DFT results

DFT (PBEsol) run on Cr3N2 (space group C2/m), P substituting for N (site 2 of 3), 1 in 18 finished: density of states N(E) averaged over approximately EF ± 0.4 eV = 0.847 states/eV per atom, spin polarization ratio near the Fermi energy = 0.82 %, net spin magnetisation per cell = 0.278 μ_B, largest local magnetic moment (spin contribution) = 0.477 μ_B
OFR2 run on NiAs-type AlP finished: atomic volume = 16 A^3/atom
DFT (PBEsol) run on SrLa3MgIn3 (space group R3m) finished: computed energy gap = 0.0 eV
DFT (PBEsol) run on BaAu2GaSi (space group P4/nmm), neutral Ga-site vacancy, 30-site supercell finished: density of states N(E) averaged over approximately EF ± 0.4 eV = 0.535 states/eV per atom
DFT (PBEsol) run on Al4Nb3C6 (space group R-3m), neutral C-site vacancy (next to 3 Al and 3 Nb), 52-atom supercell, elemental reference states finished: defect formation enthalpy ΔHf = 0.8 eV
optB86b-vdW run on La2Pd4Ge3As (space group P4mm), neutral La-site vacancy (next to 4 As, 4 Ge and 8 Pd), 30-atom supercell, elemental reference states (remark: doubtful: it includes the strain energy of another functional's geometry) finished: defect formation enthalpy ΔHf = 4.7 eV
SevenNet-0 (machine-learned potential) run on V5Si (space group Cmmm) finished: atomic volume = 13 A^3/atom
r²SCAN+D3(BJ) run on Hf2TiO6 (space group P42/mnm), (001) surface, 9.4 Å film finished: electron affinity χ = 2.1 eV
HSE06 hybrid DFT run on SrV3O7 (space group Pmmn), Cl at the O position (2-fold site), 3.57% Cl doping finished: unit-cell parameter a = 5.311 Å, b lattice parameter = 10.42 Å, c = 5.722 Å, avg. dopant–NN distance = 2.265 Å, volumetric strain based on volume per atom = 2.892 %
DFT (PBEsol) run on Sc2CoGa, (110)-oriented film, roughly 9 Å in thickness, outermost Ga sites occupied by Ru finished: computed energy gap = 0.0 eV
DFT-LDA run on Cr3Pd2(110) (space group I4/mmm), film thickness 7.8 Å (remark: doubtful: the cells may be in different spin or electronic states, so their differences needn't come from the stated change) finished: WF = 5.1 eV
r2SCAN meta-GGA run on PtAu (space group P63/mmc), (10-10) surface, 9.7 Å film (remark: doubtful) finished: density of states N(E) averaged over approximately EF ± 0.4 eV = 0.663 states/eV per atom
rev-vdW-DF2 run on Hf4RhCu (space group P4/mmm), Au substituting for Cu, 1 in 4 (remark: doubtful: it includes the strain energy of another functional's geometry) finished: substitutional energy = -0.9 eV
r²SCAN+SOC run on CuZnBi(110) (space group F-43m), film thickness 4.4 Å (remark: doubtful: it includes the strain energy of another functional's geometry) finished: surface energy σ = 0.3 J/m2
r2SCAN meta-GGA run on Sc3Co8Cu (space group Cm), Ru at the Co position (site 2 of 4), 1 of 24 replaced finished: unit-cell parameter a = 8.366 Å, b lattice parameter = 4.836 Å, c = 8.398 Å, mean dopant-site bond length (CN = 6) = 2.500 Å, volumetric strain based on volume per atom = 1.074 %
r2SCAN meta-GGA run on PtPd6Cu (space group P4/mmm), neutral Cu-site vacancy, 32-atom supercell, elemental reference states finished: defect formation enthalpy ΔHf = 1.5 eV
r2SCAN meta-GGA run on Ir8Ni3 (space group C2/m) finished: closest atom–atom distance = 2.633 Å
r²SCAN+rVV10 run on MgMnBi2S4Br2 (space group C2/m), neutral Br-site vacancy, 30-site supercell (remark: not the ground state; doubtful: the moment doesn't fit the electron count, so bands are partly filled on this k-mesh) finished: net spin magnetisation per cell = 14.89 μ_B, largest local magnetic moment (spin contribution) = 4.488 μ_B
PET-OMat-S (machine-learned potential) run on NbW2Si6 (space group I4/mmm) finished: C44 = 163.8 GPa, isotropic Poisson ratio (VRH) = 0.202, aggregate compressional wave velocity VP = 6.880 km/s, transverse elastic wave velocity in the polycrystal = 4.206 km/s, elastic-constant Debye temperature TD = 573.2 K
EAM (force field) run on Pd6Au5Ag(001) (space group P2/m), film thickness 13.7 Å finished: surface energy σ = 1.3 J/m2
HSE06 hybrid DFT run on MnRu2As (space group Fm-3m) finished: magnetic moment per atom = 1.0 μB per atom
DFT (PBEsol) run on Rb3LaCl6(010) (space group C2/m), film thickness 8.0 Å finished: ionization potential (IP) = 6.7 eV
N12 run on NbIr2(101) (space group I41/amd), film thickness 7.7 Å finished: density of states N(E) averaged over approximately EF ± 0.2 eV = 0.815 states/eV per atom
r2SCAN meta-GGA run on IrGe4 (space group P3121), Sb at the Ir position, 1 of 6 replaced finished: substitutional energy = 3.8 eV
r2SCAN meta-GGA run on PtSeTe (space group P3m1), neutral Se on the Pt site (site 2 of 5), 45-site supercell finished: density of states N(E) averaged over approximately EF ± 0.4 eV = 0.318 states/eV per atom
HSE06 hybrid DFT run on NbW, (111)-oriented film, roughly 7 Å in thickness, outermost Nb sites occupied by Ta finished: computed energy gap = 0.0 eV
HSE06 hybrid DFT run on Pd3Au2In2 (space group R-3m), Hg at the Au position, 1 of 8 replaced finished: density of states N(E) averaged over approximately EF ± 0.4 eV = 0.276 states/eV per atom
HSE06 hybrid DFT run on Ta5Nb4Pt, (110) film, about 9 Å thick ({110} on the underlying cubic axes), with V for the outermost Nb finished: density of states N(E) averaged over approximately EF ± 0.2 eV = 0.809 states/eV per atom
HSE06 hybrid DFT run on Cr2CoB2 (space group P4/mbm), neutral B-site vacancy, 40-atom supercell, elemental reference states (remark: doubtful: it includes the strain energy of another functional's geometry) finished: defect formation enthalpy ΔHf = 2.4 eV
HSE12s run on MgCuP(11-20) (space group P63mc), film thickness 7.9 Å finished: ionization potential (IP) = 4.6 eV
vdW-DF3-opt2 run on NaHf2N3 (space group P-3m1), K at the Na position, 1 of 4 replaced (remark: doubtful: it includes the strain energy of another functional's geometry) finished: substitutional energy = 0.6 eV
r2SCAN meta-GGA run on Mg5In (space group C2), Zn substituting for Mg (site 5 of 5), 1 in 50 finished: density of states N(E) averaged over approximately EF ± 0.4 eV = 0.377 states/eV per atom